Q: What does r2SCAN meta-GGA give for ScRe$_2$Os$_2$B$_3$C$_2$ (10-12) (space group P6$_3$/mmc)?
A: The work function is 4.9 eV.

Q: What does DFT (PBEsol) give for LaNi$_2$Rh$_5$B$_2$ (041) (space group Cmmm)?
A: The work function is 4.2 eV.

Task: estimate the DFT (PBEsol) result for ZrReN$_2$ (111) (space group Pnma).
Answer: work function 3.6 eV

Q: What does r2SCAN meta-GGA give for ScFe$_4$Si$_2$ (100) (space group Pnnm)?
A: The work function is 3.7 eV.

Task: estimate the r2SCAN meta-GGA result for Li$_2$Co (10-11) (space group R-3m).
Answer: work function 3.0 eV

Q: What does r2SCAN meta-GGA give for MnNi$_2$Al$_3$ (11-21) (space group P-3m1)?
A: The work function is 4.1 eV.

Q: What does r2SCAN meta-GGA give for TiW$_4$SiB$_2$ (100) (space group I4/mcm)?
A: The work function is 4.4 eV.

Q: What does r2SCAN meta-GGA give for HfTi$_2$Cr$_3$Ge$_3$ (010) (space group Pnma)?
A: The work function is 4.1 eV.